Compound; Symmetry; System; Theory; Result
scheelite-type BaMoO₄; I4₁/a; Ga_{Mo} center, with 12.5% gallium; DFT-r2SCAN; "net spin moment of the cell 3 μB; largest spin moment on one atom 0.637 μB"
rhombohedral InCr₃VTe₈; R3m; -; DFT-PBEsol; "density of states within about 0.4 eV of the Fermi level 0.372 states/eV per atom; spin polarisation near the Fermi level 58.59 %; largest spin moment on one atom 2.922 μB"
MgAg2Cu; I-4m2; (100) surface, 9.8 Å film; DFT-r2SCAN; work function 3.9 eV
orthorhombic RbO₄Br(100) slab; Pnma; t_film = 14.1 Å; DFT-r2SCAN; calculated smallest direct gap 4.142 eV